| Formula | Case | Theory | ZPE(TS) − ZPE(adsorbed state) [eV] | Zero-point correction to E<sub>TS</sub>, with the separated reactants as the zero of energy [eV] | ZPE correction to the adsorption energy of the unreacted adsorbed state [eV] | Change in zero-point energy from the separated reactants to the product [eV] |
|---|---|---|---|---|---|---|
| clean strained Si(001)-(2×1), ε<sub>∥</sub> = −3.0% | reaction SiH3CH3(g) → SiH2CH3* + H* (dissociative adsorption) at the two atoms of one dimer (bare Si and bare Si), 2.22 nm² cell | r²SCAN+rVV10 | -0.02 | 0.01 | 0.03 | 0.04 |